Simulation summary

With GGA-PBEsol, we obtain for ordered Ga0.5Al0.5P0.75As0.25 in Pm, monoclinic (under biaxial strain of +3.6% in the (100) plane) a lowest optical phonon frequency at Γ (imaginary shown as negative) of 77.01 cm^-1.
Calculations on orthorhombic barium chloride with GGA-PBEsol yield a lowest optical phonon frequency at Γ (imaginary shown as negative) of 33.18 cm^-1, an average high-frequency dielectric constant of 3.386 and a polarization-averaged long-wavelength refractive index of 1.840. Measurements on BaCl2 (Pnma) find a refractive index of 1.73 (α, at 589 nm).
With DFT-LDA, we obtain for CLYC (cesium lithium yttrium chloride) (external pressure of 6 GPa) a lowest optical phonon frequency at Γ (imaginary shown as negative) of 61.58 cm^-1 and an average high-frequency dielectric constant of 3.595.
With GGA-PBEsol, we obtain for ordered BeCdSe1.5Te0.5 in P3m1, trigonal a lowest optical phonon frequency at Γ (imaginary shown as negative) of 25.73 cm^-1.
With GGA-PBE, we obtain for TiSiC2 in R3m, rhombohedral (uniaxial ε_[0001] = +2%, ε_⊥ = 0) a lowest optical phonon frequency at Γ (imaginary shown as negative) of 169.4 cm^-1.
With PET-OMat-S (machine-learned potential), we obtain for ordered In0.2Ga0.4Al0.4Sb in R3m, rhombohedral a lowest optical phonon frequency at Γ (imaginary shown as negative) of 28.74 cm^-1.
With PET-OMat-S (machine-learned potential), we obtain for purple plague (Al2Au) in Fm-3m, cubic a lowest optical phonon frequency at Γ (imaginary shown as negative) of 202.9 cm^-1.
Calculations on zinc telluride (ZnTe) in P6_222, hexagonal with PBE+D3 yield a lowest optical phonon frequency at Γ (imaginary shown as negative) of 44.05 cm^-1.